PBEsol predicts that Ti₄Ag₃Au₅ in #44 has a density of states within about 0.4 eV of the Fermi energy of 0.434 states/eV per atom.

rev-vdW-DF2 predicts that Al₃InSe₄ in #8 has a shear modulus (VRH average) of 17.05 GPa, a Young's modulus (Voigt–Reuss–Hill average) of 42.65 GPa, a highest zone-center phonon frequency of the computed cell of 423.3 cm⁻¹, a mixing energy relative to InSe and AlSe in the R3m structure of 4.742 meV/atom and a Poisson's ratio from the Hill-averaged bulk and shear moduli of 0.251.

HSE06 gives Br substituting for S in a sheet of TaS2 (1 in 24) a density of states within about 0.4 eV of the Fermi energy of 0.197 states/eV per atom.

r2SCAN gives sulfur-site phosphorus (next to 1 Cd and 3 Mg) in Mg₂Cd₃S₃Se₂ in #8 (site fraction 1/9) a substitution energy E_sub of 3.2 eV.